Calculated properties

Ca<sub>3</sub>NiCu<sub>2</sub>Al<sub>6</sub> (R-3m) was studied in r²SCAN, where its number of electrons in occupied 3d states per Ni atom equals 8.9, its band center ε_3d − E<sub>F</sub> of occupied Ni states equals -1.77 eV, its number of electrons in occupied 3d states per Cu atom equals 9.7, its band center ε_3d − E<sub>F</sub> of occupied Cu states equals -3.54 eV, its number of electrons in occupied 3p states per Al atom equals 2.7 and its band center ε_3p − E<sub>F</sub> of occupied Al states equals -2.87 eV.